{"formula": "non-crystalline Ga-Zn oxide of metal composition Ga:Zn = 1:5", "case": "O atom (bonded to 1 Ga and 3 Zn; 3.45 Å from the defect) at an O vacancy holding one H (charge -1; as H on metal; the missing O was bonded to 4 Zn; nearest metals Zn at 1.6 Å, Zn at 1.8 Å, Zn at 2.1 Å, Zn at 2.3 Å and Zn at 3.1 Å)", "xc": "r²SCAN", "remark": "not checked against measurements; a learned potential made the glass; it may ionize in a larger cell; metals trap two of the electrons, and in HSE06 such forms are almost never as stable as charge +1; without the cell's charged background, about 0.2 eV higher per unit of positive charge; with the core hole its sign may differ", "initial-state O 1s core-level binding energy shift relative to the O average in the defect-free film [eV]": 0.24, "initial-state oxygen 1s core-electron binding energy minus that of the same atom without the defect [eV]": -0.40}
{"formula": "the gas-phase dissociation Ti(NMe2)3(SMe) → Ti(NMe2)3 + SMe", "xc": "PBE0-D3(BJ)//ωB97X-D3(BJ)", "remark": "not checked against measurements", "bond dissociation energy at 0 K [eV]": 3.32}
{"formula": "3C-SiC", "sg": "F-43m", "case": "interstitial Mn, charge +2, 5 unpaired electrons, no free-carrier scattering", "xc": "r²SCAN + T-matrix and Boltzmann transport", "remark": "this method missed its lab check on dopants that give free carriers; the defect's scattering is probably a little low; leaves out scattering by the defect's spin or reorientation; may not be converged in the phonon mesh", "lattice contribution to the thermal conductivity at 300 K with 1 × 10¹⁷ defects per cm³ [W/m·K]": 504, "κL at 300 K with 1 × 10¹⁸ defects/cm³ [W/m·K]": 490, "lattice heat conductivity for 1 × 10¹⁹ defects per cubic centimeter at 300 K [W/m·K]": 406, "phonon thermal conductivity at 300 K and a defect density of 1 × 10²⁰ cm⁻³ [W/m·K]": 224}
{"formula": "the gas-phase oxidative addition Ru(C6H6) + GeH4 → RuH(C6H6)(GeH3)", "xc": "CCSD(T)//ωB97X-D3(BJ) (ωB97X-V for some structures)", "remark": "the same calculation in ωB97M-V missed its lab check on transition metals' reaction enthalpies", "ΔH_rxn at 298 K [kJ mol⁻¹]": -194.0}
{"formula": "bixbyite indium oxide", "case": "Se incorporated on the O sublattice (Se_{O}), net spin moment: 1 μB for charge +3, 0 μB for charge +2, metastable defect configuration for charge +2", "xc": "r²SCAN", "remark": "it has rearranged away from the named sites; one charge is never the lowest (negative U); this method missed its lab check", "(3+/2+) defect level above the top of the valence band [eV]": 0.56, "(3+/2+) defect level below the bottom of the conduction band [eV]": 1.11}
{"formula": "Si_3≡C• defect near the interface of SiO₂ on the polar faces of 4H-SiC", "case": "0.8 Å into the 4H-SiC from interface 2, the C face, (000-1), of 4H-SiC against SiO2, total charge -1, reaction: C-H → bare C + H in a nearby bond", "xc": "HISS", "remark": "one path at one site in one model; the bonds that change differ from those named; the products have a lower arrangement; the same calculation in HSE06 missed its lab check", "energy of the final state relative to the neutral passivated site alone and an electron at the conduction edge of 4H-SiC [eV]": 3.77}
{"formula": "β-gallium oxide", "sg": "C2/m", "case": "Au incorporated on the Ga sublattice (Au_{Ga}), charge +1, spin 1/2, on the Ga site with 6 O at a mean 2.00 Å, about C1 symmetry, nucleus: Ga with 4 O at 1.83 to 1.85 Å, 3.42 Å from the atom with the most spin", "xc": "HSE", "remark": "the isotropic part lacks core polarization", "⁶⁹Ga isotropic hyperfine coupling [MHz]": -21.6, "axial hyperfine coupling constant b of ⁶⁹Ga (with A∥ = a + 2b) [MHz]": 2.74}
{"formula": "cubic rhodium (Rh)", "sg": "Fm3̄m", "case": "compressive loading in the [110] direction, uniaxial stress state", "xc": "r²SCAN", "remark": "past the first instability in r2SCAN", "separation r(Rh–Rh) of the neighboring atoms pulled apart most under compression to 12% strain [Å]": 2.707, "separation r(Rh–Rh) of the neighboring atoms pulled apart most under compression to 14% strain [Å]": 2.732, "separation r(Rh–Rh) of the neighboring atoms pulled apart most under compression to 16% strain [Å]": 2.782, "separation r(Rh–Rh) of the neighboring atoms pulled apart most under compression to 17.3% strain [Å]": 2.811, "separation r(Rh–Rh) of the neighboring atoms pulled apart most under compression to 18% strain [Å]": 2.844, "separation r(Rh–Rh) of the neighboring atoms pulled apart most under compression to 18.5% strain [Å]": 2.867}